Calculated properties

[r2SCAN] molybdenite (molybdenum disulfide) [P63/mmc], F_S–Se_S center, 2H stacking, cell parameters taken from experiment, defect charge +1 (remark: such values missed their lab check, which had only other elements): molybdenum 3d initial-state core-level shift (CLS) in binding energy with respect to the pristine crystal, for the one atom with the lower value among 2 inequivalent types 3.6 Å from the center of the defect = 0.33 eV, Mo 3d BE shift vs. defect-free bulk in the initial-state approximation (single atom 3.6 Å from the defect centre, higher-valued of 2 environments at this distance) = 0.72 eV, sulfur 2p initial-state chemical shift in binding energy, referenced to the perfect lattice and averaged over the 2 atoms in the lower-valued of 2 distinct sets lying 4.1 Å from the centre of the defect = 0.40 eV, mean S 2p BE shift vs. defect-free bulk in the initial-state approximation (2 atoms 4.1 Å from the defect centre, higher-valued of 2 groups at this distance) = 0.48 eV, average change in sulfur 2p binding energy from its perfect-crystal value for 2 atoms 4.2 Å from the defect center (initial-state approximation) = 0.33 eV, ΔEB(S 2p) w.r.t. perfect bulk (initial-state approx., 1 atom, 4.7 Å from defect center) = 0.39 eV